First-principles data

Co/Si-terminated CoSi₂(110) with adsorbed CH₃CH(CH)NCHCNC(CH₃)CH₃ was studied in rev-vdW-DF2, where its minimum adsorbate–surface C–Si distance equals 1.85 Å, its minimum adsorbate–surface C–Co distance equals 2.04 Å, its minimum adsorbate–surface N–Si distance equals 1.83 Å, its minimum adsorbate–surface N–Co distance equals 1.96 Å, its r_max(C–C), adsorbate-internal bonds equals 1.53 Å and its max. C-N bond length (adsorbate) equals 1.51 Å. Within rev-vdW-DF2, cyclo[C(CHCH2)CHCHCHCH] adsorbed on Ni/Si-terminated NiSi(010) (axes b < a < c) is found to have a minimum adsorbate–surface C–Si distance of 1.94 Å, a minimum adsorbate–surface C–Ni distance of 2.17 Å and a r_max(C–C), adsorbate-internal bonds of 1.53 Å. CH3CCH2 adsorbed on Si/Ti-terminated Ti5Si3(0001) was studied in rev-vdW-DF2 (remark: the program warned about an electronic state; some starts fell apart, so it may be short-lived), where its minimum adsorbate–surface C–Si distance equals 2.18 Å, its minimum adsorbate–surface C–Ti distance equals 2.10 Å, its minimum adsorbate–surface H–Ti distance equals 1.98 Å, its max. C-H bond length (adsorbate) equals 1.17 Å and its r_max(C–C), adsorbate-internal bonds equals 1.52 Å. Within rev-vdW-DF2, CH2CHCH2 adsorbed on Si-terminated IrSi(011) (axes b < a < c) precovered with 15.3 Si per nm² (1.57 nm² cell) (remark: the surface itself rearranges; an adsorbed state may be short-lived; the layer is metastable) is found to have a minimum adsorbate–surface C–Si distance of 1.94 Å, a d(C–H) in the adsorbate of 1.10 Å and an intra-adsorbate C–C bond length of 1.57 Å. CN* on Si-terminated Mo₃Si(110) precovered with 17.7 Si*/nm² (in-plane cell area 1.35 nm²) was studied in rev-vdW-DF2 (remark: the surface itself rearranges; the search may have missed a lower arrangement of the layer), where its minimum adsorbate–surface C–Si distance equals 1.93 Å, its minimum adsorbate–surface N–Si distance equals 1.83 Å and its d(C–N) in the adsorbate equals 1.42 Å. Within rev-vdW-DF2, cyclo[CH(SiI₃)CHCHCHCH](ads) on Mo₅Si₃(110), Si-terminated (remark: some starts fell apart, so it may be short-lived) is found to have a minimum adsorbate–surface C–Si distance of 1.92 Å, a minimum adsorbate–surface C–Mo distance of 2.51 Å, a max. I-Si bond length (adsorbate) of 2.47 Å, a d(Si–C) in the adsorbate of 1.90 Å and a r_max(C–C), adsorbate-internal bonds of 1.55 Å.